crystal	system	theory	remark	isotropic ⁷³Ge hyperfine constant [MHz]	⁷³Ge dipolar hyperfine constant T (A∥ = a_iso + 2T) [MHz]
germanium	hydrogen interstitial (Hᵢ), at the measured lattice, charge 0, spin 1/2, about D3d symmetry, nucleus: Ge with 4 Ge at 2.43 to 2.45 Å, 5.92 Å from the atom with the most spin, mean of 6 alike	HSE06 hybrid DFT	this charge is never the stable one; probably depends on the cell's size; the isotropic part lacks core polarization	-19.1	-0.43